compound, system, method, remark, position of the -1/-2 charge transition level relative to the valence-band maximum of 4H-SiC [eV]
near-interface V_Si at SiO2/4H-SiC(11-20), "2.3 Å inside the 4H-SiC as measured from interface 1, site with 4 bonds to C", DFT-r2SCAN, one site in one model; the defect moves or rebonds away from this site; the same calculation in HSE06 missed its lab check, 2.23